{"formula": "Hf on Si's site near the interface of monoclinic HfO2(001) on amorphous SiO2", "case": "0.9 Å into the amorphous SiO2 from interface 2, at a site bonded to 4 O", "xc": "HISS", "remark": "one site in one model; the same calculation in HSE06 missed its lab check", "0/-1 transition energy with respect to the valence-band top of monoclinic HfO₂ [eV]": 6.25}
{"formula": "Ru", "sg": "P6₃/mmc, #194", "case": "randomly distributed Ge_Ru substitutional defects, 3.1 defects per 100 lattice sites, static lattice, directionally averaged", "xc": "PBEsol + Kubo-Greenwood", "residual (zero-temperature) resistivity [μΩ·cm]": 23.7, "residual resistivity per unit defect concentration [μΩ cm per % of sites]": 7.6}
{"formula": "β-Ga₂O₃", "sg": "C2/m, #12", "case": "Ca_Ga-V_Ga, 4-fold O-coordinated Ga site (mean distance 1.84 Å) and 6-fold O-coordinated Ga site (mean distance 2.00 Å), total magnetic moment 2 μB for q = 0 and 1 μB for q = -1", "xc": "HSE06 + one-dimensional multiphonon theory", "remark": "the same atoms are lower as another defect; from an extrapolated curve; such values missed their lab check badly, and real capture can be far faster", "direct nonradiative multiphonon electron capture cross section at T = 300 K, initial charge state 0 [cm²]": 3.1e-20, "direct nonradiative multiphonon electron capture cross section at T = 150 K, initial charge state 0 [cm²]": 7.8e-21, "direct nonradiative multiphonon electron capture cross section at T = 450 K, initial charge state 0 [cm²]": 1.1e-19, "electron capture coefficient Cn at 300 K by direct multiphonon capture, initial charge state 0 [cm³/s]": 6.9e-13, "apparent activation energy for thermally activated electron capture, from σn(T) near 300 K, capture at charge 0 [eV]": 0.07}
{"formula": "polar orthorhombic (Pca21) ZrO2 with Ce on 6.25% of the cation sites", "case": "(111) film at +1% biaxial strain, one quasi-random Zr30Ce2O64 cell, uniform polarization reversal with oxygen crossing the cation planes, through Pbcm", "xc": "r2SCAN+rVV10", "remark": "not checked against measurements", "ferroelectric switching barrier [meV per formula unit]": 139.2, "end-point energy difference of the switching path (final minus initial) at fixed dopant arrangement [meV per formula unit]": -2.7, "half of the polarisation reversal 2P_s along the c-axis [μC/cm2]": 69.9, "out-of-plane Ps [μC/cm2]": 40.3}
{"formula": "bare Ni(111)", "case": "ordered monolayer of the carboxylic acid C7H5F9O2 (R-COOH → RCOO* + ½ H2, R = 1H,1H,2H,2H-perfluorohexyl)", "xc": "rev-vdW-DF2", "remark": "this kind of calculation missed its lab check", "surface coverage that minimizes the energy per molecule (out of 2.4, 2.75 and 3.21) [molecules/nm²]": 2.40}
{"formula": "calcium solute at the Σ5 (310)[001] coincidence-site-lattice symmetric tilt boundary in bcc molybdenum", "case": "one segregated atom for every 0.78 nm² of boundary", "xc": "RPBE", "remark": "only its sign in r2SCAN was checked against measurements", "solute-induced change in the work of separation per solute atom in the Rice-Wang model, lowest-energy site on either fracture surface (negative = embrittling) [eV]": -3.30}
{"formula": "grain boundary diffusion of Mn along the Σ5 (310)[001] symmetric tilt grain boundary in fcc Ir", "xc": "RPBE", "remark": "the same calculation in r2SCAN missed its lab check; may depend on the cell's width", "Ea along [001], with any defect formation energy included [eV]": 1.92, "activation energy difference relative to bulk diffusion, along the easiest direction [eV]": -2.07, "Ea,gb(min) − Ea,bulk + ΔE_seg [eV]": -2.16}
{"formula": "polar o-HfO₂ with 6.25% of the cations replaced by Gd and 1.56% of the O sites left vacant as compensation", "case": "(111) thin film, in-plane biaxial strain 0%, one Hf₃₀Gd₂O₆₃ quasirandom supercell, homogeneous ferroelectric switching with the path passing through the tetragonal polymorph", "xc": "HSE06 on r2SCAN+rVV10 geometries", "remark": "not checked against measurements; the tetragonal structure is distorted", "ferroelectric switching barrier [meV per formula unit]": 53.6}
{"formula": "Hf₀.₅Zr₀.₅O₂ (polar orthorhombic, No. 29) doped with Sc and V on 9.38% and 9.38% of the cation sites respectively", "case": "cell relaxed to zero stress, single Hf₁₃Zr₁₃Sc₃V₃O₆₄ SQS, lowest-energy polarization inversion path found with no imposed uniformity, 32 f.u.", "xc": "r2SCAN+rVV10", "remark": "not checked against measurements", "ferroelectric switching barrier [meV per formula unit]": 12.9}
{"formula": "A-La₂O₃", "case": "Hf_La-Hᵢ, charge state -1, total spin 1/2, point group approx. Cs", "xc": "hybrid DFT (HSE06)", "remark": "a lower, rearranged state exists; the cell is far too small for this state", "integrated spin density summed over all H sites [electrons]": 0.00, "integrated spin density summed over all Hf sites [electrons]": 0.00, "integrated spin density summed over all La sites [electrons]": 0.53, "integrated spin density summed over all O sites [electrons]": 0.46}
{"formula": "Ge", "case": "Al_Ge-N_Ge, at the measured lattice, charge -1, spin 1/2, about Cs symmetry, nucleus: N with 1 Al at 1.90 Å and 2 Ge at 1.94 to 1.95 Å, part of the defect, 2.87 Å from the atom with the most spin", "xc": "DD-PBE0 on HSE06 geometries", "remark": "this charge is never the stable one", "¹⁴N isotropic hyperfine coupling constant [MHz]": 48.6, "¹⁴N anisotropic hyperfine constant b (A∥ = a + 2b) [MHz]": 4.99, "Voronoi spin population of the atom [electrons]": 0.126}
{"formula": "polar orthorhombic (Pca21) HfO₂ with N on 1.56% of the anion sites and H on 1.56% of the anion sites", "case": "zero stress, Hf₃₂O₆₂NH supercell, lowest-energy unconstrained polarization switching path found for 32 formula units", "xc": "HSE06 on r2SCAN+rVV10 geometries", "remark": "not checked against measurements", "ferroelectric switching barrier [meV per formula unit]": 64.4}
{"formula": "InP", "sg": "F-43m", "case": "ordered alloy with As on 1 of 8 P sites, neutral In8P7As cell of symmetry F-43m, in shear on (111) along [11-2], other stresses relaxed", "xc": "RPBE", "τ_true at shear strain γ = 42% [GPa]": 4.07}
{"formula": "Ge–Ge oxidation by H₂O₂(aq) in the Ge(GeH₃)₂(OH)-GeH₃ cluster model of Ge", "case": "3 additional explicit water molecules, 1 M etchant, single-step oxidation", "xc": "B3LYP-D4/C-PCM", "remark": "this method missed its lab check; ωB97M-V's barriers for Ge and SiGe are far above those from measured etch rates", "free-energy increase ΔG at 25 °C between the two states identified by ωB97M-V as setting the barrier [kJ mol⁻¹]": 139.8}
{"formula": "HfSi₂", "sg": "Cmcm, #63", "case": "freestanding [100]-oriented nanowire, 1.48 nm in diameter,, 39 atoms per unit cell, composition Hf₁₃Si₂₆, T = 300 K, transport along the wire axis", "xc": "RPBE on rescaled r2SCAN geometries", "remark": "not checked against measurements; partly reconstructed from the ideal cut", "Sharvin conductance [G₀]": 3.88, "area-normalized ballistic conductance [×10¹⁵ S/m²]": 0.171, "ballistic G/A as a fraction of the bulk value": 0.450, "conductivity normalised by its bulk value at the same constant τ": 0.199}
{"formula": "ZnO", "case": "N_O-Si_Zn, charge +1, Cs symmetry, local vibrational mode: the 3rd highest of 10, mainly a stretch of O-Si", "xc": "DFT (r2SCAN)", "remark": "its lab check passed, but had no case like this", "²⁸Si→³⁰Si isotope shift of the harmonic frequency for the defect's Si atom [cm⁻¹]": -10.8, "harmonic isotopic shift on replacing ¹⁶O with ¹⁸O at a site 1.69 Å from the defect's Si [cm⁻¹]": -6.1}